Compound  Symmetry  Method  Result
ScZr2Zn9  R-3m  DFT-r2SCAN  magnetization 0.13 T; DOS spin polarization at EF -18 %
Ni5AlSe8  F-43m  DFT-r2SCAN  magnetization 0.13 T; DOS spin polarization at EF 100 %
CoPtCu  P4/nmm  DFT-r2SCAN  magnetization 0.67 T; DOS spin polarization at EF -43 %
CsSrPuBr6  P-31c  r2SCAN+U  magnetization 0.14 T
La2Fe5B4  C2/m  DFT-r2SCAN  magnetization 0.81 T; DOS spin polarization at EF -32 %
C8H12CuN2O8S2  P21/c  r2SCAN+rVV10  magnetization 0.036 T
Rb2NaUF8  I-4m2  r2SCAN+U  magnetization 0.056 T
Sc4Ge2N  I4/mmm  DFT-r2SCAN  magnetization 0.063 T; DOS spin polarization at EF 53 %
Rb2CdPuO6  Fm-3m  DFT-r2SCAN  magnetization 0.15 T; DOS spin polarization at EF -100 %
Rb3NpF8  I4/mmm  r2SCAN+U  magnetization 0.10 T
Rb2KPuCl6  P21/c  r2SCAN+U  magnetization 0.17 T
Pd5Pt  C2/m  DFT-r2SCAN  magnetization 0.31 T; DOS spin polarization at EF -53 %
Cs3Ce2PuTe6  C2/m  r2SCAN+rVV10  magnetization 0.16 T
La6GaGe2  Immm  DFT-r2SCAN  magnetization 0.024 T; DOS spin polarization at EF 5 %
LaYScTe3  P21/m  r2SCAN+rVV10  magnetization 0.087 T; DOS spin polarization at EF 47 %
Ta4MoS10  Cm  r2SCAN+rVV10  magnetization 0.076 T; DOS spin polarization at EF 39 %
Co2Al  Cmmm  DFT-r2SCAN  magnetization 0.94 T; DOS spin polarization at EF 14 %
V3MoFe2  Cmmm  DFT-r2SCAN  magnetization 0.20 T; DOS spin polarization at EF 22 %
NaAgNpCl6  P-31c  r2SCAN+U  magnetization 0.14 T
MnCoPt6  C2/m  DFT-r2SCAN  magnetization 0.81 T; DOS spin polarization at EF -22 %
CaCuVTe3  P21/m  r2SCAN+rVV10  magnetization 0.16 T; DOS spin polarization at EF 80 %
CuMn5(PO4)6  P1  r2SCAN+U  magnetization 0.49 T; DOS spin polarization at EF 100 %
WP3O9  Cc  r2SCAN+U  magnetization 0.20 T
Rb3LiCr2Br9  P-3m1  r2SCAN+U+rVV10  magnetization 0.19 T